Calculated properties

bare GaAs(110), reaction H2O(g) → OH* + H* (dissociative adsorption; OH goes to the Ga atom and H to the As atom) at two top atoms that face each other across a trough (bare Ga and bare As), 1.35 nm² cell; r2SCAN+rVV10; Bader charge of the reacting Ga atom at the transition state: 1.01 e; Bader charge of the reacting As atom at the transition state: -0.56 e; Bader charge of the reacting O atom at the transition state: -1.20 e; Bader charge of the reacting H atom at the transition state: 0.15 e